DFT results

Formula & Case & Method & Remark & Result \\
\hline
otherwise clean Ge(001)-2×1, with its top layer of Si & reaction Cl* + H* → HCl(g) (recombinative desorption) at neighbouring atoms of two dimers in one row (Si-Cl and Si-H), 2.56 nm² cell & r²SCAN+rVV10 & the saddle may be that of another motion & ΔE$_{ZPE}$ of activation -0.05 eV \\
intermediate in the aqueous cleavage of the Si-Cl bond of SiH3-Cl by F⁻ & 3 further explicit waters, etchant at 1 mol/L, associative path; at this point: adduct & ωB97M-V/SMD//B3LYP-D4 & - & Si(central)–Cl(leaving) Wiberg index 0.32; q$_{IAO}$(central Si) 0.98 e; charge of the departing Cl atom in the intrinsic atomic orbital basis -0.72 e; Si–F Wiberg index for the newly created bond 0.48 \\
cobalt–gold neutral-atom pair in isolation & lowest state identified, atoms colliding head-on, vs. initial relative kinetic energy & scalar-relativistic PBE0 & not checked against measurements & distance of closest approach at 1 eV 1.873 Å; distance of closest approach at 3 eV 1.777 Å; distance of closest approach at 10 eV 1.593 Å; distance of closest approach at 30 eV 1.370 Å; distance of closest approach at 100 eV 1.103 Å; distance of closest approach at 300 eV 0.872 Å \\
t-HfO$_{2}$ (101) slab in vacuum (P42/nmc, 5 cation layers) & orientation given for a 3.6 × 3.6 × 5.2 Å bulk cell, each surface carrying 1 adsorbed H$_{2}$O per 45 Å² & r²SCAN on r²SCAN+rVV10 geometries & the same calculation in r2SCAN+rVV10 missed its lab check & surface energy σ (mean of both faces, relative to the crystal and free H2O at 0 K) 0.68 J/m^2; average adsorption energy E$_{ads}$ per H$_{2}$O molecule, referenced to the clean slab (negative if favourable) -1.775 eV \\
vacuum-separated ZrO$_{2}$ (001) slab containing 6 cation layers and constructed from the monoclinic structure (space group P21/c) & 2 O adsorbed as peroxide per 27 Å² cell on each surface & one-shot HSE06 on r²SCAN+rVV10 orbitals and geometries & not checked against measurements; the k-mesh can miss a band edge & mean electron affinity χ of the two faces, referenced to the bulk conduction band minimum 4.23 eV \\
Ir(111), with a quarter layer of O in fcc hollows (2×2) & C atom (in CHO; bonded to H and O, and to O of the surface) of reacted HCHO (split into CHO (on Ir and O) and H (on Ir)), coverage 0.98 per nm² & RPBE ΔSCF on r²SCAN+rVV10 geometries & not checked against measurements; other products may be lower & C 1s binding energy plus the adsorbate-free surface's work function, minus the 1s binding energy of C bonded to 2 H and O in gaseous HCHO -2.20 eV \\
amorphous In-Ga-Zn oxide (In:Ga:Zn = 4:1:1) & In atom (with a share of the trapped electrons; neighbours O at 2.14, 2.15, 2.20 and 2.22 Å; nearest metal In at 3.02 Å; 1.61 Å from the defect) at an O vacancy (charge 0; the missing O was bonded to 4 In; nearest metals In at 1.6 Å, In at 2.0 Å, In at 2.2 Å, In at 2.6 Å and Ga at 3.7 Å) & HSE06 on r²SCAN geometries & such values missed their lab check, which had only other elements; a learned potential made the glass; it may ionize in a larger cell & QCC C_Q for In-115 183 MHz; electric field gradient asymmetry parameter 0.84 \\
Cl at the coincidence interface of Cu(111) with N-terminated TiN(111) & substituting for Cu 0.8 Å from the interface plane, one solute atom per 0.66 nm², matched at 4:3 surface cells, rotated by 30°, TiN strained by -2.4% and -2.4% & r2SCAN & not checked against measurements; an idealized interface, with no sites tried inside the TiN & energy change on moving the solute from a substitutional site in bulk Cu to the segregation site -0.45 eV \\